Formula & Case & Method & Result \\
\hline
gaseous CuCl(PF3)⁻ & doublet, anion of: chloro(trifluorophosphine)copper & ωB97X-D3(BJ) & r(Cu-Cl) 2.147 angstrom; r(Cu-P) 2.210 angstrom; θ(Cl–Cu–P) 178 deg \\
gaseous CuCl(N2) & - & PBE0-D3(BJ) & central-atom-to-ligand Cu-Cl distance 2.049 angstrom; central-atom-to-ligand Cu-N distance 1.804 angstrom; q(Cu) of the central atom, IAO 0.65 e; q(Cu) of the central atom from Bader analysis 0.66 e \\
gaseous CuCl(C2Me2) & name: (2-butyne)chlorocopper & ωB97X-D3(BJ) & r(Cu-Cl) 2.099 angstrom; centre-to-ligand Cu–C distance 2.038 angstrom; C2Me2-Cu-Cl angle 180 degrees \\
gas-phase ligand exchange Cu(Me-amd) + SiH2Cl2 → CuCl + SiH2ClN(C(CH3)(NCH3))(CH3) & Me-amd: N,N'-dimethylacetamidinate & ωB97X-D3(BJ) & length of the newly formed Cu–Cl bond in the first product 2.08 angstrom; Mayer bond index for the Cu-Cl bond formed in the first product 0.94; Cu Hirshfeld charge (first product) 0.42 e; length of the new silicon–nitrogen bond in the second reaction product 1.79 angstrom; MBO of the newly formed Si–N bond in product 2 1.37; Si Hirshfeld charge (product 2) 0.33 e \\
gaseous CuCl(PMe3) & - & PBE0-D3(BJ) & central-atom-to-ligand Cu-Cl distance 2.079 angstrom; central-atom-to-ligand Cu-P distance 2.143 angstrom; q(Cu) of the central atom, IAO 0.47 e; q(Cu) of the central atom from Bader analysis 0.38 e \\
gaseous CuCl(PH3) & - & PBE0-D3(BJ) & central-atom-to-ligand Cu-Cl distance 2.072 angstrom; central-atom-to-ligand Cu-P distance 2.129 angstrom; q(Cu) of the central atom, IAO 0.52 e; q(Cu) of the central atom from Bader analysis 0.43 e \\